Compound, Case, Functional, Remark, Result
"dried amorphous SiO₂ with strained, exposed Si sites and 1.4 free OH/nm²", "band of the O-H stretch of OH bonded to Si (2 modes per cell), 1.5 nm² cell", rev-vdW-DF2, "not checked against measurements; one small patch, and a learned potential made the glass", "infrared intensity (per cell, field normal to the surface) 5.4 km/mol"
"β-Si₃N₄(0001) (NH₂: 6.0 nm⁻², NH: 6.0 nm⁻²)", "band of the rock of NH2 bonded to Si (the higher in wavenumber of 2 such; one mode per cell) at the reacting site after the step N-H* + SiMe3(NMe2) → N-SiMe2(NMe2)* + CH4, 1.5 nm² cell", DFT (PBEsol), "not checked against measurements; the product may have lower forms; rough, from few k-points", "infrared intensity (per cell, summed over both in-plane directions) 86 km/mol"
Si(001)-2×1 surface without adsorbates, "band of the Si-O stretch of OH bonded to Si (mixed with the bend of OH bonded to Si; the lower in wavenumber of 2 such; one mode per cell) at the reacting site after the step H2O(g) → OH* + H* (at the two atoms of one dimer (bare Si and bare Si)), 2.4 nm² cell", r2SCAN+rVV10, "not checked against measurements; this method's intensities are noisy on Si and Ge, and weak ones by twofold or more; the product may have lower forms", "infrared intensity (per cell, field normal to the surface) 84 km/mol"
Ge(100)-(2×1)-H phase with all dimers doubly occupied as H–Ge–Ge–H, "band of the symmetric N-C stretch of CH3 bonded to N (mixed with the rock of CH3 bonded to N; 3 modes per cell) at the reacting site after the step Ge-H* + Hf(NMe2)4 → Ge-Hf(NMe2)3* + HNMe2, 1.3 nm² cell", DFT (PBEsol), "not checked against measurements; the product may have lower forms; rough, from few k-points", "infrared intensity (per cell, summed over both in-plane directions) 320 km/mol"
"hydroxylated monoclinic HfO2(-111), with 2.3 terminal OH and 2.3 bridging OH per nm²", "band of the antisymmetric C-H stretch of CH2 bonded to C and Zn (one mode per cell) at the reacting site after the step O-H* + ZnEt2 → O-ZnEt* + C2H6, 1.3 nm² cell", DFT (PBEsol), not checked against measurements; the product may have lower forms, "infrared intensity (per cell, field normal to the surface) 0.0 km/mol"
OH-terminated α-Al₂O₃(0001) with 15.3 bridging OH nm⁻², "band of the symmetric Si-C stretch of CH3 bonded to Si (mixed with the skeletal bend at Si bonded to two C, N and O; one mode per cell) at the reacting site after the step O-H* + SiMe2(NMe2)2 → O-SiMe2(NMe2)* + HNMe2, 1.4 nm² cell", DFT (PBEsol), "not checked against measurements; the product may have lower forms; rough, from few k-points", "infrared intensity (per cell, summed over both in-plane directions) 120 km/mol"